r2SCAN meta-GGA predicts that HfTiPt3Ni3 (space group Fmmm) has a theoretical band gap of 0.00 eV. r2SCAN meta-GGA predicts that the rhombohedral Cu6Zn(10-11) surface (space group R-3) (4.2 Å film) has a DOS near E_F (about ±0.2 eV) of 0.316 states/eV per atom. rVV10 predicts that Ti2Sn3S4Se6 (space group Cm) (remark: doubtful: the gap is so narrow that the bands may be inverted) has a directional harmonic mean hole mass ⟨1/m_h*⟩⁻¹ of 0.398 mₑ. r²SCAN-L gives orthorhombic MgCd2S3 (space group Cmc21) (remark: doubtful: it includes the strain energy of another functional's geometry) a formation energy of -1.06 eV per atom. DD-r²SCANH gives neutral Sn on the Si site (SnSi) in tetragonal SnGe2SiSe8 (space group P-4) (48-atom cell) a theoretical widest DOS gap near the Fermi level E_F of 3.032 eV and a theoretical gap between the highest occupied and lowest unoccupied levels of 3.032 eV. HSE06 hybrid DFT predicts that the tetragonal NbVB(100) surface (space group I4/mmm) (8.2 Å film) has an E_vac − E_F of 3.91 eV. GGA-PBEsol predicts that hexagonal Sc3Pt3CuGe2 (space group P-62m) has an average volume per atom of 16.3 Å³ per atom. r2SCAN meta-GGA predicts that the neutral Pd vacancy (VPd) (next to 6 Pd and 6 Pt) in monoclinic Pt2Pd5 (space group C2/m) (28-atom cell) has an average displacement of first-nearest-neighbor atoms away from the defect site of -0.057 Å and a maximum change in position of a host atom of 0.081 Å. SOGGA gives substitutional Ru on the Fe site (RuFe) in rhombohedral Mg2FeTaO6 (space group R3) (1 in 4) (remark: not the ground state; doubtful: it includes the strain energy of another functional's geometry) an energy of substitution of 1.59 eV. N12-SX predicts that a sheet of InSbSe3 (space group P3m1) (2 layers) (remark: doubtful) has a valence band maximum below the vacuum level of 4.95 eV. r²SCAN+SOC predicts that the (010) surface of Pd4AuIn (space group C2/m) (7.8 Å film) (remark: doubtful) has a DOS near E_F (about ±0.2 eV) of 0.603 states/eV per atom. HSE06 hybrid DFT gives tetragonal MnBi2S4 (space group I41/amd) a theoretical widest DOS gap near the Fermi level E_F of 2.094 eV, a theoretical gap between the highest occupied and lowest unoccupied levels of 2.094 eV and a largest local spin magnetic moment μ_spin of 4.333 Bohr magnetons.